Calculated properties

Within r2SCAN ΔSCF, tellurium on a lattice site neighboring tin on a lattice site in c-Si (charge 0, atom: Sn with 3 Si at 2.51 to 2.52 Å and 1 Te at 2.85 Å, part of the defect) (remark: such values missed their lab check, which had only other elements; one k-point can split like atoms by about 0.3 eV) is found to have an initial-state contribution to the Sn 3d core-level shift relative to substitutional Sn on the Si site in charge state 0 of 0.56 eV.